- ordered W₀.₂₅Mo₀.₇₅Se₂ (P6̄m2, no. 187), +1.5% [112̄0] uniaxial strain: rVV10 energy relative to the unstrained cell 2.184 meV/atom, uniaxial stress, positive in tension 2.146 GPa
- antifluorite lithium telluride, (001) in-plane biaxial strain of -0.5%: rev-vdW-DF2 energy relative to the unstrained cell 0.202 meV/atom, mean in-plane stress, positive in tension -0.286 GPa
- ordered Mg₀.₅Zn₀.₅Te (P4̄m2, no. 115), +2.4% [001] uniaxial strain: GGA-PBEsol energy relative to the unstrained cell 1.747 meV/atom, uniaxial stress, positive in tension 0.807 GPa
- ordered InAs₀.₂₅Sb₀.₇₅ (Pmm2, no. 25), +2% biaxial strain in (001), no Poisson relaxation: r²SCAN energy relative to the unstrained cell 8.170 meV/atom, mean in-plane stress, positive in tension 1.853 GPa
- Ba1 Bi2 Hf1 (R3̄m, no. 166), (0001) in-plane biaxial strain of -1%: PET-OMat-S (machine-learned potential) energy relative to the unstrained cell 1.270 meV/atom, mean in-plane stress, positive in tension -0.581 GPa
- W3MoS3Se5 (P3m1), +1% biaxial strain in the (0001) plane: GFN1-xTB (tight binding) (remark: doubtful: it relaxed to a cell whose proportions differ from the given one's by over 8%) energy relative to the unstrained cell 2.258 meV/atom, mean in-plane stress, positive in tension 1.937 GPa
- Cu2 Mg1 Se4 Si1 (Pmn2₁, no. 31), under +2.25% shear between [010] and [100]: PET-OMat-S (machine-learned potential) energy relative to the unstrained cell 0.770 meV/atom, shear stress 0.481 GPa
- lithium oxide (P4₂/mnm, no. 136), +0.75% [100] uniaxial strain: r²SCAN energy relative to the unstrained cell -0.129 meV/atom, uniaxial stress, positive in tension 0.093 GPa
- cubic aluminum nitride (F4̄3m, no. 216), +1.5% [111] uniaxial strain: SOGGA energy relative to the unstrained cell 2.945 meV/atom, uniaxial stress, positive in tension 6.153 GPa
- Hg3 S5 Se3 Zn5 (P3m1, no. 156), +2.4% biaxial strain in (0001), no Poisson relaxation: GGA-PBEsol energy relative to the unstrained cell 10.61 meV/atom, mean in-plane stress, positive in tension 2.993 GPa
- delafossite AgInO2 (R-3m), +1.2% uniaxial strain along [1-100]: r²SCAN energy relative to the unstrained cell 0.926 meV/atom, uniaxial stress, positive in tension 1.677 GPa
- K4ZnSb2 (R-3m), -1% biaxial strain in the (10-10) plane: vdW-DF-cx energy relative to the unstrained cell 0.855 meV/atom, mean in-plane stress, positive in tension -0.334 GPa